Simulation summary

- Ta2RuFe (P4/mmm): MACE-MPA-0 (machine-learned potential) bulk modulus 229 GPa
- AgPt3 (Pm-3m): r2SCAN meta-GGA bulk modulus 223 GPa